Computed values

formula & space group & theory & G-modulus [GPa] & modulus of elasticity in tension [GPa] & negative ratio of transverse to axial strain & mass per unit volume [g/cm³] & hydrostatic bulk modulus [GPa] & universal anisotropy index A^U \\
\hline
Tb$_3$Al & Pm$\bar{3}$m & DFT-r2SCAN & 35.4 & 86.3 & 0.22 & 7.77 & 51.3 & 0.18 \\
Bi$_2$Pd$_3$O$_8$ & C2/m & DFT-r2SCAN & 25.4 & 71.7 & 0.41 & 8.01 & 133 & 9.8 \\